DFT results

HfO2 in the tetragonal P42/nmc structure with Y replacing 6.25% of the cations, charge-balanced by vacancies on 1.56% of the O sites, clamped to the polar phase's (001) plane at +1% biaxial strain, in its own lowest orientation, one quasi-random Hf30Y2O63 cell; r2SCAN+rVV10 (remark: not checked against measurements; the tetragonal cell is distorted, and is tetragonal only on average); shortest edge length of the pseudo-cubic unit cell 5.085 Å; median of the three pseudocubic lattice parameters 5.092 Å; longest pseudocubic lattice constant 5.297 Å